crystal; space group; case; method; net Bader charge of lanthanum [e]; magnetic moment on the La atom [μB]; relaxation volume [Å3]; nearest La–Ni separation [Å]; nearest La–Si separation [Å]
orthorhombic Ni2Si; Pnma, #62; lanthanum incorporated on the silicon sublattice; r2SCAN; 1.02; 0; 20.0; 2.50; 3.16